IrNaF6 in No. 12
functional: r²SCAN
average Na Bader charge: 0.92 e
average Ir Bader charge: 2.55 e
average F Bader charge: -0.58 e

Cu3Cs3P2 in No. 166
functional: r²SCAN+rVV10
average Cs Bader charge: 0.71 e
average Cu Bader charge: 0.01 e
average P Bader charge: -1.07 e

VO2 in Pnma
functional: r²SCAN+U
average V Bader charge: 2.21 e
average O Bader charge: -1.10 e

C15H18INO in P-1
functional: r²SCAN+rVV10
average C Bader charge: 0.13 e
average H Bader charge: 0.03 e
average O Bader charge: -1.24 e
average N Bader charge: -1.27 e
average I Bader charge: 0.13 e

Ag5Ni2F12 in C2/m
functional: r²SCAN+U
average Ag Bader charge: 1.09 e
average Ni Bader charge: 1.48 e
average F Bader charge: -0.70 e

CrWF6 in R-3
functional: r²SCAN+U
average Cr Bader charge: 2.09 e
average W Bader charge: 2.29 e
average F Bader charge: -0.73 e

Mn2KO4 in No. 2
functional: r²SCAN+U
average K Bader charge: 0.87 e
average Mn Bader charge: 1.89 e
average O Bader charge: -1.16 e

Bi2Ga in No. 191
functional: r²SCAN+rVV10
average Ga Bader charge: 0.07 e
average Bi Bader charge: -0.04 e

PtBaP in No. 187
functional: r²SCAN
average Ba Bader charge: 1.33 e
average Pt Bader charge: -0.76 e
average P Bader charge: -0.57 e

C16H20Mo6N6O22Zn in No. 2
functional: r²SCAN+rVV10
average Zn Bader charge: 1.44 e
average Mo Bader charge: 2.78 e
average C Bader charge: 0.25 e
average O Bader charge: -1.03 e
average N Bader charge: -0.97 e
average H Bader charge: 0.31 e

Hf2Y2N3 in No. 12
functional: r²SCAN
average Y Bader charge: 1.69 e
average Hf Bader charge: 1.30 e
average N Bader charge: -1.99 e

CrNdOSe2 in No. 12
functional: r²SCAN
average Nd Bader charge: 2.05 e
average Cr Bader charge: 1.36 e
average O Bader charge: -1.36 e
average Se Bader charge: -1.03 e

Mo2O5 in No. 59
functional: r²SCAN+U+rVV10
average Mo Bader charge: 2.63 e
average O Bader charge: -1.05 e

C14H13BrO3 in P-1
functional: r²SCAN+rVV10
average C Bader charge: 0.19 e
average H Bader charge: 0.07 e
average O Bader charge: -1.19 e
average Br Bader charge: 0.04 e

Y2LaSe4 in No. 63
functional: r²SCAN+rVV10
average La Bader charge: 1.77 e
average Y Bader charge: 1.87 e
average Se Bader charge: -1.38 e

Ca12Sr in No. 139
functional: r²SCAN
average Sr Bader charge: 1.22 e